| formula | space group | system | functional | ionization energy [eV] |
|---|---|---|---|---|
| Sr2GeO4 | Fddd | (010) facet, 5.2 Å thick layer | HISS | 7.1 |